First-principles data

formula & symmetry & system & method & remark & result \\
\hline
rutile titanium(IV) oxide & P4$_2$/mnm, No. 136 & titanium-site rhodium, net spin 3 μB at charge +2 and 2 μB at charge +1 & r²SCAN + one-dimensional multiphonon theory with HSE06 coupling & depends on the cell's size; other routes probably dominate; such values missed their lab check badly, and real capture can be far faster & direct multiphonon capture cross-section at 300 K (electron capture at charge +2) 1.2e-23 cm² \\
baddeleyite-type hafnium(IV) oxide & - & defect pair of hafnium-site titanium and interstitial lithium, net spin 1 μB at charge +2 and 0 μB at charge +1 & DD-r²SCAN + one-dimensional multiphonon theory with HSE06 coupling & the same atoms are lower as another defect; the host also self-traps holes; from an extrapolated curve; such values missed their lab check badly, and real capture can be far faster & direct multiphonon capture cross-section at 300 K (hole capture at charge +1) 2.1e-19 cm² \\